DFT results

a-InGaZnO (In:Ga:Zn = 10:1:1), metal atom (of those within 4 Å) whose 1s level changes most at interstitial H (charge +1) by r²SCAN (remark: such values missed their lab check, which had only other elements; a learned potential made the glass; some sites aren't minima in HSE06; some sites include a lasting rearrangement of the glass) => mean magnitude of the ¹¹⁵In quadrupolar coupling constant C_Q over 22 sites where that atom is In 183 MHz, unsigned quadrupolar coupling C_Q of the ¹¹⁵In nucleus, lowest value among 22 sites where the species is In 59 MHz, upper end of the range of ¹¹⁵In C_Q magnitudes at 22 indium sites 287 MHz, SD (1σ) of abs(C_Q) for ¹¹⁵In over 22 In sites 67 MHz, unsigned ¹¹⁵In QCC (C_Q), avg. of the 8 sites with In–O CN of 5 203 MHz, unsigned ¹¹⁵In QCC (C_Q), avg. of the 13 sites with In–O CN of 6 168 MHz
a-InGaZnO (In:Ga:Zn = 3:1:2), nearest metal to an H on metal at an O vacancy holding two H (charge +2) by r²SCAN (remark: such values missed their lab check, which had only other elements; a learned potential made the glass; some sites include a lasting rearrangement of the glass) => mean magnitude of the ¹¹⁵In quadrupolar coupling constant C_Q over 4 sites where that atom is In 179 MHz, unsigned quadrupolar coupling C_Q of the ¹¹⁵In nucleus, lowest value among 4 sites where the species is In 158 MHz, upper end of the range of ¹¹⁵In C_Q magnitudes at 4 indium sites 212 MHz, SD (1σ) of abs(C_Q) for ¹¹⁵In over 4 In sites 26 MHz
a-InGaZnO (In:Ga:Zn = 5:1:3), metal with a share of the trapped electrons at interstitial H (charge -1; with two electrons trapped on metals) by LAK on r2SCAN geometries (remark: such values missed their lab check, which had only other elements; a learned potential made the glass; most sites may ionize in a larger cell; some sites aren't minima in HSE06; most sites include a lasting rearrangement of the glass; most sites are probably less stable than at charge +1) => mean magnitude of the ¹¹⁵In quadrupolar coupling constant C_Q over 32 sites where that atom is In 243 MHz, unsigned quadrupolar coupling C_Q of the ¹¹⁵In nucleus, lowest value among 32 sites where the species is In 74 MHz, upper end of the range of ¹¹⁵In C_Q magnitudes at 32 indium sites 433 MHz, SD (1σ) of abs(C_Q) for ¹¹⁵In over 32 In sites 84 MHz, unsigned ¹¹⁵In QCC (C_Q), avg. of the 8 sites with In–O CN of 3 323 MHz, unsigned ¹¹⁵In QCC (C_Q), avg. of the 17 sites with In–O CN of 4 219 MHz
underdense amorphous InGaZnO4 of density 5.53 g/cm³, nearest metal to an H on metal at an O vacancy holding one H (charge -1; with two electrons trapped on metals) by r²SCAN (remark: such values missed their lab check, which had only other elements; a learned potential made the glass; some sites may ionize in a larger cell; some sites aren't minima in HSE06; most sites are probably less stable than at charge +1) => mean magnitude of the ¹¹⁵In quadrupolar coupling constant C_Q over 4 sites where that atom is In 323 MHz, unsigned quadrupolar coupling C_Q of the ¹¹⁵In nucleus, lowest value among 4 sites where the species is In 214 MHz, upper end of the range of ¹¹⁵In C_Q magnitudes at 4 indium sites 594 MHz, SD (1σ) of abs(C_Q) for ¹¹⁵In over 4 In sites 181 MHz
amorphous In-Ga-O with In:Ga = 1:1, metal with a share of the trapped electrons at an O vacancy (charge 0) by r²SCAN (remark: such values missed their lab check, which had only other elements; a learned potential made the glass; some sites may ionize in a larger cell; some sites aren't minima in HSE06; some sites include a lasting rearrangement of the glass) => unsigned ¹¹⁵In QCC (C_Q), avg. of the 7 sites with In–O CN of 5 204 MHz
amorphous In-Zn-O with In:Zn = 1:5, metal with a share of the trapped electrons at interstitial H (charge -1; with two electrons trapped on metals) by LAK on r2SCAN geometries (remark: such values missed their lab check, which had only other elements; a learned potential made the glass; most sites may ionize in a larger cell; most sites include a lasting rearrangement of the glass; most sites are probably less stable than at charge +1) => mean magnitude of the ¹¹⁵In quadrupolar coupling constant C_Q over 14 sites where that atom is In 274 MHz, unsigned quadrupolar coupling C_Q of the ¹¹⁵In nucleus, lowest value among 14 sites where the species is In 122 MHz, upper end of the range of ¹¹⁵In C_Q magnitudes at 14 indium sites 416 MHz, SD (1σ) of abs(C_Q) for ¹¹⁵In over 14 In sites 97 MHz, unsigned ¹¹⁵In QCC (C_Q), avg. of the 7 sites with In–O CN of 3 333 MHz, unsigned ¹¹⁵In QCC (C_Q), avg. of the 6 sites with In–O CN of 4 210 MHz
amorphous In-Zn oxide (In:Zn = 5:1), nearest metal to an H on metal at interstitial H (charge -1) by HSE06 on r2SCAN geometries (remark: such values missed their lab check, which had only other elements; a learned potential made the glass; some sites aren't minima in HSE06; some sites include a lasting rearrangement of the glass; most sites probably have a lower form) => mean magnitude of the ¹¹⁵In quadrupolar coupling constant C_Q over 25 sites where that atom is In 245 MHz, unsigned quadrupolar coupling C_Q of the ¹¹⁵In nucleus, lowest value among 25 sites where the species is In 82 MHz, upper end of the range of ¹¹⁵In C_Q magnitudes at 25 indium sites 502 MHz, SD (1σ) of abs(C_Q) for ¹¹⁵In over 25 In sites 95 MHz, site-averaged ¹¹⁵In quadrupolar coupling magnitude abs(C_Q) over 6 sites bonded to 4 O and 1 H 234 MHz, site-averaged ¹¹⁵In quadrupolar coupling magnitude abs(C_Q) over 18 sites bonded to 5 O and 1 H 235 MHz